With LDA, we obtain for PtZn2Cu (Cmmm) an atomic volume of 13.0 Å³ per atom.

Calculations on RbKAuAs (Ama2) (at 1.5 GPa) with r²SCAN yield a distance from Au to its farthest first-shell neighbor of 2.499 Å and a ΔV/V<sub>0</sub> of -5.979 %.

With rVV10, we obtain for tin zinc telluride (SnZnTe<sub>2</sub>) (P3m1) a bulk elastic modulus of 25 GPa.

Calculations on Hf<sub>3</sub>ZrN<sub>2</sub>S<sub>2</sub> (P3m1) with r²SCAN yield an atomic volume of 14.5 Å³ per atom.

With HSE, we obtain for Y2O2Te (I4/mmm) (-0.8% biaxial strain in the (110) plane) a calculated direct band gap of 3.097 eV.

With vdW-DF-cx, we obtain for zinc carbodiimide (R-3m) (-2.4% biaxial strain in (11-20), no Poisson relaxation) an E(ε) − E(0) of 14.42 meV/atom and a mean biaxial stress (tension positive) of -9.699 GPa.

Calculations on intermetallic MgScInGa (Pmmm) with HSE12s yield a bulk elastic modulus of 67 GPa.

With r²SCAN, we obtain for scandium gallium nitride (Sc<sub>6</sub>Ga<sub>2</sub>N) (Fm-3m) a room-temperature resistivity of 74.9 μΩ cm.